Simulation summary

formula & space group & functional & remark & electrical conductivity per relaxation time σ/τ of the undoped material at 600 K [×10¹⁸ per Ω m s] & electrical conductivity per relaxation time σ/τ of the undoped material at 900 K [×10¹⁸ per Ω m s] \\
\hline
ordered ZnGe$_{0.5}$Si$_{0.5}$As$_2$ & I$\bar{4}$, tetragonal & r²SCAN + SOC & The undoped crystal's own electrons and holes change the coefficient by 10 μV/K or more up to 10¹⁸ per cm³ at 900 K, and the second set's often at heavier doping and lower temperature too. Those values hang on the gap, and on giving electrons and holes the same relaxation time. r2SCAN usually makes a gap too narrow. HSE06 gives these bands a gap of 1.34 eV & 0.00054 & 0.023 \\